Calculated properties

We ran HSE06 on Mg on Al's site in θ-Al2O3 in C2/m (charge +1, spin 1, on the Al site with 6 O at a mean 1.93 Å, about Cs symmetry, nucleus: O with 3 Al at 1.77 to 1.87 Å, 2.62 Å from the atom with the most spin, mean of 2 alike) and found that its isotropic hyperfine parameter a for ¹⁷O is -5.48 MHz, its anisotropic part b of the ¹⁷O hyperfine interaction (A∥ = a_iso + 2b) is -5.36 MHz, its C_Q(¹⁷O) is 3.82 MHz, its quadrupole asymmetry parameter is 0.38, its local spin population from Voronoi analysis is 0.059 electrons and its s-projected spin magnetization within the atom's PAW sphere is 0.002 electrons.